First-principles data

the reaction CCHCHC* → 2 CHC* on Ru(10-11) was studied in harmonic transition-state theory on r2SCAN+rVV10//rev-vdW-DF2 (remark: the same calculation in rev-vdW-DF2 missed its lab check on barriers), where its base-10 logarithm of the forward reaction rate constant in s⁻¹ at 200 °C equals -1.6, its base-10 logarithm of the forward reaction rate constant in s⁻¹ at 300 °C equals 1.1, its base-10 logarithm of the forward reaction rate constant in s⁻¹ at 400 °C equals 3.0 and its log10 of the site-normalized backward rate constant in s⁻¹ at unit coverages, 300 °C equals 0.4.
Within harmonic transition-state theory on RPBE//rev-vdW-DF2, HF* → F* + H* on Si-terminated NbSi2(10-12) is found to have a base-10 logarithm of the forward reaction rate constant in s⁻¹ at 200 °C of 9.2, a base-10 logarithm of the forward reaction rate constant in s⁻¹ at 300 °C of 9.6, a base-10 logarithm of the forward reaction rate constant in s⁻¹ at 400 °C of 9.8, a log10 of the site-normalized backward rate constant in s⁻¹ at unit coverages, 300 °C of 0.3 and a log₁₀ of the surface reaction probability per collision from the gas phase at 300 °C of -4.0.
Within harmonic transition-state theory on r2SCAN+rVV10//rev-vdW-DF2, the elementary step CH4* + * → CH3* + H* on Mo(111) (remark: the same calculation in rev-vdW-DF2 missed its lab check on barriers) is found to have a base-10 logarithm of the forward reaction rate constant in s⁻¹ at 200 °C of 5.9, a base-10 logarithm of the forward reaction rate constant in s⁻¹ at 300 °C of 6.8, a base-10 logarithm of the forward reaction rate constant in s⁻¹ at 400 °C of 7.5, a log10 of the site-normalized backward rate constant in s⁻¹ at unit coverages, 300 °C of 3.5 and a log₁₀ of the surface reaction probability per collision from the gas phase at 300 °C of -3.9.
EtCpH* → EtCp* + H* on the Co(0001) surface (EtCpH: 1-ethylcyclopentadiene) was studied in harmonic transition-state theory on rev-vdW-DF2 (remark: this method missed its lab check on barriers), where its base-10 logarithm of the forward reaction rate constant in s⁻¹ at 200 °C equals 11.5, its base-10 logarithm of the forward reaction rate constant in s⁻¹ at 300 °C equals 11.8, its base-10 logarithm of the forward reaction rate constant in s⁻¹ at 400 °C equals 12.1, its log10 of the site-normalized backward rate constant in s⁻¹ at unit coverages, 300 °C equals 5.3 and its log₁₀ of the surface reaction probability per collision from the gas phase at 300 °C equals 0.0.
the elementary step cyclo[C(CH3)(SiH)CHCHCHCH]* → cyclo[C(CH3)(Si)CHCHCHCH]* + H* over Si-terminated PtSi(011) (lattice parameters b < a < c) was studied in harmonic transition-state theory on RPBE//rev-vdW-DF2, where its base-10 logarithm of the forward reaction rate constant in s⁻¹ at 200 °C equals 10.5, its base-10 logarithm of the forward reaction rate constant in s⁻¹ at 300 °C equals 11.0, its base-10 logarithm of the forward reaction rate constant in s⁻¹ at 400 °C equals 11.4 and its log10 of the site-normalized backward rate constant in s⁻¹ at unit coverages, 300 °C equals 6.4.
Within harmonic transition-state theory on rev-vdW-DF2, the reaction TiCl2* → TiCl* + Cl* on Si-terminated C54-TiSi2(111) (remark: this method missed its lab check on barriers) is found to have a base-10 logarithm of the forward reaction rate constant in s⁻¹ at 200 °C of 8.0, a base-10 logarithm of the forward reaction rate constant in s⁻¹ at 300 °C of 8.8, a base-10 logarithm of the forward reaction rate constant in s⁻¹ at 400 °C of 9.3 and a log10 of the site-normalized backward rate constant in s⁻¹ at unit coverages, 300 °C of 10.3.
Within harmonic transition-state theory on optB88-vdW//rev-vdW-DF2, CH3CH(CH3)NC(CH3)N* → CH3C(CH3)NC(CH3)N* + H* on Co/Si-terminated CoSi(100) (remark: the same calculation in rev-vdW-DF2 missed its lab check on barriers) is found to have a base-10 logarithm of the forward reaction rate constant in s⁻¹ at 200 °C of 6.7, a base-10 logarithm of the forward reaction rate constant in s⁻¹ at 300 °C of 7.9, a base-10 logarithm of the forward reaction rate constant in s⁻¹ at 400 °C of 8.8 and a log10 of the site-normalized backward rate constant in s⁻¹ at unit coverages, 300 °C of 10.2.
Within harmonic transition-state theory on RPBE//rev-vdW-DF2, the dissociation of SiN(C(CH3)(NCH3))(CH3)* into Me-amd* and Si* on the Ni(111) surface (Me-amd: N,N'-dimethylacetamidinate) is found to have a base-10 logarithm of the forward reaction rate constant in s⁻¹ at 200 °C of 4.0, a base-10 logarithm of the forward reaction rate constant in s⁻¹ at 300 °C of 5.5, a base-10 logarithm of the forward reaction rate constant in s⁻¹ at 400 °C of 6.5 and a log10 of the site-normalized backward rate constant in s⁻¹ at unit coverages, 300 °C of 10.7.
Within harmonic transition-state theory on RPBE//rev-vdW-DF2, CH3CCH2* → CH2CCH2* + H* on Al/Rh-terminated RhAl(110) is found to have a base-10 logarithm of the forward reaction rate constant in s⁻¹ at 200 °C of 7.4, a base-10 logarithm of the forward reaction rate constant in s⁻¹ at 300 °C of 8.3, a base-10 logarithm of the forward reaction rate constant in s⁻¹ at 400 °C of 9.0 and a log10 of the site-normalized backward rate constant in s⁻¹ at unit coverages, 300 °C of 8.3.
Mo(NH3)(ad) → Mo(NH2)(ad) + H(ad) on β-Mo2N(001) (Mo/N-terminated) was studied in harmonic transition-state theory on optB88-vdW//rev-vdW-DF2 (remark: the same calculation in rev-vdW-DF2 missed its lab check on barriers; the barrier may be too low, as DFT didn't follow the whole path), where its base-10 logarithm of the forward reaction rate constant in s⁻¹ at 200 °C equals 5.2, its base-10 logarithm of the forward reaction rate constant in s⁻¹ at 300 °C equals 6.4, its base-10 logarithm of the forward reaction rate constant in s⁻¹ at 400 °C equals 7.2 and its log10 of the site-normalized backward rate constant in s⁻¹ at unit coverages, 300 °C equals 2.1.
Within harmonic transition-state theory on optB88-vdW//rev-vdW-DF2, the elementary step W(C2H5)F4* + * → W(C2H5)F3* + F* on W(110) (remark: the same calculation in rev-vdW-DF2 missed its lab check on barriers; no saddle, as the path falls straight to the products) is found to have a base-10 logarithm of the forward reaction rate constant in s⁻¹ at 200 °C of 12.6, a base-10 logarithm of the forward reaction rate constant in s⁻¹ at 300 °C of 12.6, a base-10 logarithm of the forward reaction rate constant in s⁻¹ at 400 °C of 12.7 and a log10 of the site-normalized backward rate constant in s⁻¹ at unit coverages, 300 °C of 7.8.
Within harmonic transition-state theory on optB88-vdW//rev-vdW-DF2, the reaction AlH(Cp)* → AlH* + (Cp)* on Al-terminated RuAl(100) (remark: the same calculation in rev-vdW-DF2 missed its lab check on barriers; DFT didn't follow the whole path) is found to have a base-10 logarithm of the forward reaction rate constant in s⁻¹ at 200 °C of 9.2, a base-10 logarithm of the forward reaction rate constant in s⁻¹ at 300 °C of 9.8, a base-10 logarithm of the forward reaction rate constant in s⁻¹ at 400 °C of 10.2 and a log10 of the site-normalized backward rate constant in s⁻¹ at unit coverages, 300 °C of 7.9.
Within harmonic transition-state theory on r2SCAN+rVV10//rev-vdW-DF2, hydrogen transfer from adsorbed CHCHC to the N-terminated ε-TaN(10-11) surface to form adsorbed CHCC (remark: the same calculation in rev-vdW-DF2 missed its lab check on barriers; a much lower path may exist) is found to have a base-10 logarithm of the forward reaction rate constant in s⁻¹ at 200 °C of -4.6, a base-10 logarithm of the forward reaction rate constant in s⁻¹ at 300 °C of -1.3, a base-10 logarithm of the forward reaction rate constant in s⁻¹ at 400 °C of 1.0 and a log10 of the site-normalized backward rate constant in s⁻¹ at unit coverages, 300 °C of -5.8.
Within harmonic transition-state theory on RPBE//rev-vdW-DF2, the reaction SiC* → C* + Si* on Al/Ni-terminated NiAl(110) is found to have a base-10 logarithm of the forward reaction rate constant in s⁻¹ at 200 °C of 4.2, a base-10 logarithm of the forward reaction rate constant in s⁻¹ at 300 °C of 5.6, a base-10 logarithm of the forward reaction rate constant in s⁻¹ at 400 °C of 6.6 and a log10 of the site-normalized backward rate constant in s⁻¹ at unit coverages, 300 °C of 6.1.
Within harmonic transition-state theory on rev-vdW-DF2, the reaction NiCl* + H* → Ni* + HCl* on Si-terminated NiSi2(111) (remark: this method missed its lab check on barriers; the path may rise further; only an estimate, as no saddle converged) is found to have a log10 of the forward reaction rate per site in s⁻¹ at unit coverages and 200 °C of 1.0, a log10 of the forward reaction rate per site in s⁻¹ at unit coverages and 300 °C of 3.2, a log10 of the forward reaction rate per site in s⁻¹ at unit coverages and 400 °C of 4.7 and a log10 of the site-normalized backward rate constant in s⁻¹ at unit coverages, 300 °C of 11.9.
Within harmonic transition-state theory on optB88-vdW//rev-vdW-DF2, the reaction Al(N(CH3)2)(Me-amd)* → Al(Me-amd)* + N(CH3)2* on Al/Co-terminated CoAl(110) (Me-amd: N,N'-dimethylacetamidinate) (remark: the same calculation in rev-vdW-DF2 missed its lab check on barriers) is found to have a base-10 logarithm of the forward reaction rate constant in s⁻¹ at 200 °C of 4.8, a base-10 logarithm of the forward reaction rate constant in s⁻¹ at 300 °C of 6.2, a base-10 logarithm of the forward reaction rate constant in s⁻¹ at 400 °C of 7.2 and a log10 of the site-normalized backward rate constant in s⁻¹ at unit coverages, 300 °C of 8.8.
Within harmonic transition-state theory on r2SCAN+rVV10//rev-vdW-DF2, dissociation of adsorbed CHC into C2* and H* on Si-terminated t-WSi2(112) (tetragonal) (remark: the same calculation in rev-vdW-DF2 missed its lab check on barriers; a much lower path may exist) is found to have a base-10 logarithm of the forward reaction rate constant in s⁻¹ at 200 °C of -5.3, a base-10 logarithm of the forward reaction rate constant in s⁻¹ at 300 °C of -2.0, a base-10 logarithm of the forward reaction rate constant in s⁻¹ at 400 °C of 0.4 and a log10 of the site-normalized backward rate constant in s⁻¹ at unit coverages, 300 °C of 6.2.
the reaction Rh(EtCp)(CO)2* → Rh(EtCp)(CO)* + CO* on Rh(111) was studied in harmonic transition-state theory on optB88-vdW//rev-vdW-DF2 (remark: the same calculation in rev-vdW-DF2 missed its lab check on barriers; it probably has a faster way to split), where its base-10 logarithm of the forward reaction rate constant in s⁻¹ at 200 °C equals 12.6, its base-10 logarithm of the forward reaction rate constant in s⁻¹ at 300 °C equals 12.6, its base-10 logarithm of the forward reaction rate constant in s⁻¹ at 400 °C equals 12.7, its log10 of the site-normalized backward rate constant in s⁻¹ at unit coverages, 300 °C equals 7.9 and its log₁₀ of the surface reaction probability per collision from the gas phase at 300 °C equals 0.0.
the reaction TiH(N(CH3)2)2Cl* → Ti(N(CH3)2)2Cl* + H* on Al-terminated Al3Ti(110) was studied in harmonic transition-state theory on RPBE//rev-vdW-DF2, where its base-10 logarithm of the forward reaction rate constant in s⁻¹ at 200 °C equals 6.7, its base-10 logarithm of the forward reaction rate constant in s⁻¹ at 300 °C equals 8.0, its base-10 logarithm of the forward reaction rate constant in s⁻¹ at 400 °C equals 8.8 and its log10 of the site-normalized backward rate constant in s⁻¹ at unit coverages, 300 °C equals 8.4.
the reaction Ni(iPr-dad)2* → Ni(CH3CH(CH2)NCHCHNCH(CH3)CH3)(iPr-dad)* + H* on Ni-terminated δ-Ni2Si(100) (axes b < a < c) (iPr-dad: 1,4-diisopropyl-1,4-diazabutadiene) was studied in harmonic transition-state theory on RPBE//rev-vdW-DF2 (remark: the barrier may be too low, as DFT didn't follow the whole path; the reactant is unbound in this method, so this means little), where its base-10 logarithm of the forward reaction rate constant in s⁻¹ at 200 °C equals 4.0, its base-10 logarithm of the forward reaction rate constant in s⁻¹ at 300 °C equals 5.5 and its base-10 logarithm of the forward reaction rate constant in s⁻¹ at 400 °C equals 6.6.
Within harmonic transition-state theory on RPBE//rev-vdW-DF2, *SiHN(C(CH3)(NCH3))(CH3) → *Me-amd + *SiH over Ir(111) (Me-amd: N,N'-dimethylacetamidinate) is found to have a base-10 logarithm of the forward reaction rate constant in s⁻¹ at 200 °C of 11.2, a base-10 logarithm of the forward reaction rate constant in s⁻¹ at 300 °C of 11.5, a base-10 logarithm of the forward reaction rate constant in s⁻¹ at 400 °C of 11.8 and a log10 of the site-normalized backward rate constant in s⁻¹ at unit coverages, 300 °C of 7.0.
Within harmonic transition-state theory on r2SCAN+rVV10//rev-vdW-DF2, SiCl3CH3* → SiCl2CH3* + Cl* on the Si-terminated CoSi2(111) surface (remark: the same calculation in rev-vdW-DF2 missed its lab check on barriers) is found to have a base-10 logarithm of the forward reaction rate constant in s⁻¹ at 200 °C of 1.8, a base-10 logarithm of the forward reaction rate constant in s⁻¹ at 300 °C of 3.6, a base-10 logarithm of the forward reaction rate constant in s⁻¹ at 400 °C of 4.8, a log10 of the site-normalized backward rate constant in s⁻¹ at unit coverages, 300 °C of -3.1 and a log₁₀ of the surface reaction probability per collision from the gas phase at 300 °C of -9.2.
the decomposition of adsorbed MoF to Mo and F adatoms on the Si-terminated (10-11) face of hexagonal-phase MoSi2 was studied in harmonic transition-state theory on optB88-vdW//rev-vdW-DF2 (remark: the same calculation in rev-vdW-DF2 missed its lab check on barriers; the saddle has no imaginary mode on a rigid slab; an earlier saddle may be higher), where its base-10 logarithm of the forward reaction rate constant in s⁻¹ at 200 °C equals 1.6, its base-10 logarithm of the forward reaction rate constant in s⁻¹ at 300 °C equals 3.5, its base-10 logarithm of the forward reaction rate constant in s⁻¹ at 400 °C equals 4.8 and its log10 of the site-normalized backward rate constant in s⁻¹ at unit coverages, 300 °C equals 8.2.
the reaction AlBrCl* → AlBr* + Cl* on Al/Sc-terminated Al3Sc(111) was studied in harmonic transition-state theory on RPBE//rev-vdW-DF2, where its base-10 logarithm of the forward reaction rate constant in s⁻¹ at 200 °C equals 10.9, its base-10 logarithm of the forward reaction rate constant in s⁻¹ at 300 °C equals 11.2, its base-10 logarithm of the forward reaction rate constant in s⁻¹ at 400 °C equals 11.4 and its log10 of the site-normalized backward rate constant in s⁻¹ at unit coverages, 300 °C equals 10.5.